ordered Hf₀.₅Zr₀.₅O₂ [No. 65], Nᵢ defect; HSE06 (remark: a lower state may be missing; a charge may not be stable; the host's gap may be too narrow; this method missed its lab check); transition level above valence band (+2/+1) 1.87 eV; transition level below conduction band (+2/+1) 3.45 eV; transition level above valence band (+1/0) 1.91 eV; transition level below conduction band (+1/0) 3.41 eV; transition level above valence band (0/-1) 2.13 eV; transition level below conduction band (0/-1) 3.19 eV